compound & space group & method & remark & formation energy [eV/atom] \\
\hline
intermetallic Mg$_{4}$Pd$_{3}$Au & R-3m, no. 166 & rMS-RPBEl & doubtful: it includes the strain energy of another functional's geometry & -0.70 \\